Computed values

DFT (PBEsol) run on WC-type niobium nitride, H in dilute solid solution finished: heat of solution of H on N's site = 2.44 eV, heat of solution of H on N's site at saturation = 2.68 eV, change of volume by one atom of H on N's site = 0.5 Å³